compound  space group  case  functional  remark  result
zinc blende indium phosphide  -  beryllium on the indium site, most stable geometry for each charge state  hybrid DFT (HSE06)  -  diagonal component of the isotropic elastic dipole tensor, P_11 = P_22 = P_33 (charge state -1, E_F at VBM, positive for lattice expansion) -11.0 eV
ScAl7N8  Cm  Se on N's site, an ordered alloy, on the 2a site with 4 Al neighbours at a mean 1.94 Å, with the pure elements as reservoirs  r²SCAN with HSE06 band edges  not converged with the cell's size; not checked against measurements  defect formation energy with E_F halfway between the VBM and CBM 2.32 eV; stable charge state q at midgap E_F 1 e
reaction W((CH3)3CN)2(N(CH3)2)2(g) + 5 chd(g) → W(s) + 5 cyclo[CH2CH2CH2CH2CHCH](g) + 2 CH3C(CH2)CH3(g) + 4 HCN(g)  -  chd: 1,3-cyclohexadiene  RPBE//rev-vdW-DF2  this method missed its lab check, putting depositions too far uphill  reaction energy without zero-point or thermal corrections 1.36 eV; reaction free energy at 200 °C with each gas at 1 bar -2.52 eV; reaction free energy at 300 °C with each gas at 1 bar -3.26 eV; reaction free energy at 400 °C with each gas at 1 bar -3.99 eV
a single Ga adatom on bare InAs(110)  -  -  rev-vdW-DF2  the same calculation in r2SCAN+rVV10 missed its lab check on metal adatoms  atomic adsorption energy with respect to the isolated atom (negative means binding) -1.948 eV
diamond-cubic germanium  Fd-3m, #227  mercury substitutional, at the measured lattice, charge -1, spin 1/2, about Cs symmetry, nucleus: Ge with 4 Ge at 2.45 Å, 3.94 Å from the atom with the most spin, mean of 2 alike  hybrid DFT (HSE06)  probably depends on the cell's size; sensitive to the k-mesh  atomic spin population (Voronoi partitioning) 0.033 electrons; PAW-sphere s spin population of the atom 0.002 electrons; p-projected spin magnetization within the atom's PAW sphere 0.019 electrons; d-orbital spin population in the atom's PAW sphere 0.001 electrons
glassy Ga2O3  -  O atom (bonded to 3 Ga; 1.62 Å from the defect) at interstitial H (charge +1; as a hydroxyl; nearest metals Ga at 2.4 Å, Ga at 2.4 Å, Ga at 2.6 Å, Ga at 2.7 Å and Ga at 3.4 Å)  DFT (r2SCAN)  not checked against measurements; a learned potential made the glass; without the cell's charged background, about 0.2 eV higher per unit of positive charge; with the core hole its sign may differ  initial-state ΔBE(O 1s) vs. the O mean in the defect-free film -0.39 eV; initial-state O 1s core-level binding energy shift relative to the same atom in the defect-free structure 0.20 eV
wurtzite gallium nitride  P6_3mc, #186  scandium on the gallium site adjacent to a nitrogen-site vacancy, charge -1, spin 1, about Cs symmetry, nucleus: N with 4 Ga at 1.94 to 1.99 Å, 4.33 Å from the atom with the most spin, mean of 2 alike  hybrid DFT (HSE06)  the ground state is unsure  p-projected spin magnetization within the atom's PAW sphere 0.021 electrons
hexagonal titanium silicon carbide  P6_3/mmc, #194  osmium on the titanium site, lowest-energy inequivalent site  RPBE on r²SCAN geometries  not checked against measurements  defect formation energy of dissolved Os, chemical potentials fixed by bulk Os and bulk Ti 2.08 eV
RuF5* → RuF4* + F* on RuAl(100), Al-terminated, 5.6 CH3 nm⁻² precoverage  -  cell cross-section 1.07 nm^2  harmonic transition-state theory on RPBE//rev-vdW-DF2  the layer rearranges into a higher form than its reference, and a lower one may exist  log₁₀ of the forward rate constant k_f (s⁻¹) at 200 °C 7.8; log₁₀ of the forward rate constant k_f (s⁻¹) at 300 °C 8.8; log₁₀ of the forward rate constant k_f (s⁻¹) at 400 °C 9.4; log10 of the reverse rate constant in s⁻¹ at 300 °C, per site at unit coverages -4.7
InAs (F-43m) with Ti on 3.12% of the In sites (5.6×10²⁰ cm⁻³)  -  periodic array of neutral dopants, at the undoped r2SCAN+rVV10 lattice, site symmetry -42m, no spin-orbit coupling  DFT (r2SCAN)  not checked against measurements; another form is close in energy, and other methods may prefer it; a negative gap means that bands overlap  calculated gap between occupied and unoccupied bands of the doped supercell at the sampled k-points -0.257 eV
alpha-quartz germania  P3_121, #152  phosphorus on the germanium site adjacent to a germanium-site vacancy, charge -1, atom: P with 4 O at 1.47 to 1.60 Å, part of the defect  r²SCAN ΔSCF  such values missed their lab check, which had only other elements  P 2p core-level shift with respect to P_Ge in the +1 charge state -2.84 eV; initial-state P 2p binding-energy shift with respect to the P_Ge defect with charge +1 -2.87 eV; core-hole screening contribution to the P 2p binding-energy shift with respect to substitutional P_Ge with charge +1 0.03 eV
polar Pca2₁ phase of HfO2 with 3.12 cat.% Sr and compensating vacancies on 1.56% of O sites  -  in-plane lattice fixed to the polar phase's (001) plane at +2% biaxial strain, most stable orientation of this phase, one Hf31SrO63 special quasirandom structure  DFT (LDA)  not checked against measurements  shortest cell edge in the pseudocubic setting 4.921 Å; intermediate edge length of the pseudocubic cell 5.082 Å; longest pseudocubic axis 5.297 Å
amorphous SiO2 with a surface fluorine density of 4.1 nm⁻²  -  C atom (bonded to 3 H and N; C-N 1.49 Å) of intact adsorbed Hf(NEtMe)4, adsorbate coverage of 0.69 per nm²  HSE06 ΔSCF on r²SCAN+rVV10 geometries  its lab check passed, but had no case like this; one small patch, and a learned potential made the glass; the surface is metastable, as it has a lower form  C 1s BE (vs. E_vac of the adsorbate-free surface, one-point calibration to experiment) 291.59 eV
N_2O≡Si dangling bond near the Si(001)/Si4O5N2 interface  -  1.9 Å into the amorphous Si4O5N2 from interface 1, total charge 0, reaction: Si-Cl + H2O → Si-OH + HCl  HSE06 + transition-state theory with a kT/h prefactor  one path at one site in one model; more than one step, with one saddle converged; not checked against measurements  log10 of the forward rate constant (s⁻¹) from the ZPE-corrected barrier at 125 °C -9.7; log10 of the forward rate constant (s⁻¹) from the ZPE-corrected barrier at 400 °C -0.2; log10 of the ZPE-corrected reverse rate constant in s⁻¹ at 125 °C -15.2; log10 of the ZPE-corrected reverse rate constant in s⁻¹ at 400 °C -3.5
hexagonal tungsten carbide  P-6m2, #187  sulfur interstitial migration, S replacing C at rest, the C atom expelled, fastest in-plane direction of (001), 1 bar H2S + 1 bar H2, ideal dilute solution, no compound phase  r²SCAN+rVV10 + harmonic transition-state theory on rescaled r²SCAN geometries and vibrations  not checked against measurements; the small cell strains the saddle, raising its energy; a lower path may have been missed  log10 P (permeability in atoms/m/s, T = 100 °C) -118.4; log10 P (permeability in atoms/m/s, T = 400 °C) -56.9; log10 P (permeability in atoms/m/s, T = 800 °C) -28.3
a single Ag adatom at an A step (with a square microfacet) of Rh(111)  -  -  r²SCAN+rVV10  the slab's magnetism may be an artefact  step attachment energy at the ascending step edge, relative to the terrace (negative if bound to the step) -0.696 eV